DFT results

crystal; symmetry; case; theory; result
tetragonal Al2PSb; I-42d; ε = -2.4% along [100], all other strain components zero; GLLB-SC; harmonic mean of the directional hole effective masses 0.348 m0
Cs2Ba2PAs; P4mm; -; DFT-HSE06; computed band gap 1.5 eV